Computed values

We ran hybrid DFT (HSE06) on Ba2Sc2CuAgSe6 (space group Pm) and found that its average nearest-neighbor distance around Cu (CN = 6) is 2.675 Å and its average nearest-neighbor distance around Ag (CN = 6) is 2.708 Å.